DFT results

Crystal  Space group  System  Theory  Remark  Result  measured
Ge₂SiC  Cm  (010) slab, 7.9 Å film  PBEsol  -  E_surf 1.07 J m-2  -
alpha-MgCl₂  -  2D sheet, 3 layers  LDA  -  ionisation energy 8.25 eV  -
NbRuAl₂  I-4m2  -  PBEsol  -  DOS near E_F (about ±0.4 eV) 0.523 states/eV per atom  -
Ti₆CN₅  P2/m  -  PBE  -  DOS near E_F (about ±0.4 eV) 0.382 states/eV per atom  -
Cu3Au-type Ni₃Pt  -  (111) slab, 4.2 Å film  revPBE  -  calculated electronic band gap 0.00 eV  -
chalcopyrite CuGaSe₂  -  (110) slab, 8.0 Å film  HSEsol  -  calculated electronic band gap 1.97 eV  bulk CuGaSe2 (chalcopyrite, I-42d): band gap 1.7 eV (direct)
WP  P6₃mc  (10-10) slab, 10.4 Å film  PBEsol  -  DOS near E_F (about ±0.4 eV) 0.522 states/eV per atom  -
bcc In  -  (111) slab, 8.6 Å film  PBE  doubtful  DOS near E_F (about ±0.2 eV) 0.380 states/eV per atom  -